Q: What does DFT-r2SCAN give for the B_i⁰ defect in Al3Ta5 (Fmmm) (32-atom cell, Al-rich)?
A: The formation energy is 0.2 eV.